DFT results

Fe2 Lu1 Si2 in I4/mmm, (100) surface, d$_{slab}$ = 7.7 Å | PBEsol+DMFT | theoretical E$_{g}$: 0.0 eV
Mn2CuAs2O8 in P-1, (001) surface, 18.5 Å film | HSE12 | theoretical E$_{g}$: 3.4 eV
Hf3 Te2 in I4/mmm, ultrathin sheet, thickness 1 layer | HSE06+D3(BJ) | theoretical E$_{g}$: 0.0 eV
At1 C2 Ca2 in C2/c, (010) surface, d$_{slab}$ = 4.2 Å | DFT-HSE06 | theoretical E$_{g}$: 0.0 eV
Ti3Rh2Pd in P4/mmm | rMS-RPBEl | theoretical E$_{g}$: 0.0 eV
V2AlC, (11-20) film, about 7 Å thick (on the ordered crystal's own axes) | DFT-HSE06 | theoretical E$_{g}$: 0.0 eV
Al2 Ga3 In1 S1 Se5 in Cm | HSE06+D3(BJ) | theoretical E$_{g}$: 1.9 eV
Ba4 Mg1 Si4 Sr3 in Pm | evGW@r2SCAN | theoretical E$_{g}$: 0.3 eV
Ir2 Ni2 Rh3 in P$\bar{1}$ | HISS | theoretical E$_{g}$: 0.0 eV
Ca4 Ge1 N4 Rh4 Si2 Sn1 in Pm | HSE03 | theoretical E$_{g}$: 0.0 eV
Si1 Ti5 in Cmmm, (100) surface, d$_{slab}$ = 5.9 Å | HISS | theoretical E$_{g}$: 0.0 eV
Al3 Fe1 Rh2 in P4/mmm, (101) surface, d$_{slab}$ = 8.3 Å | DFT-r2SCAN | theoretical E$_{g}$: 0.0 eV